First-principles data

SnRh2Mg (#225) by r2SCAN → E_f -0.67 eV atom⁻¹